orthorhombic NbV2MoB4 [Amm2]
functional: r2SCAN+D3(BJ)
DOS within ~0.2 eV of E_F: 0.360 states/eV per atom

Al3TiRh4 [P4/mmm]
functional: r2SCAN
DOS within ~0.2 eV of E_F: 0.498 states/eV per atom

ZrNi2Hg3 [P6/mmm]
functional: PBEsol
DOS within ~0.2 eV of E_F: 0.740 states/eV per atom
Voigt–Reuss–Hill shear modulus: 34.80 GPa
Hill Young's modulus E_H: 95.86 GPa
C11: 162.2 GPa
C12: 119.0 GPa
C13: 103.7 GPa

Cu2GeTe3 [Imm2], +2% biaxial strain in the (010) plane
functional: HSE06
DOS within ~0.2 eV of E_F: 0.082 states/eV per atom
E_strain: 6.905 meV atom⁻¹
mean biaxial stress (tension positive): 1.974 GPa